Simulation summary

Crystal  System  Method  Remark  net magnetic moment of the simulation cell (spin only) [μB]  Highest spin magnetic moment among all atomic sites [μB]
chalcopyrite AlGaAs2  neutral Ga-on-As antisite (Ga_As), 40-atom cell  DFT (PBEsol)  doubtful  0.142  0.018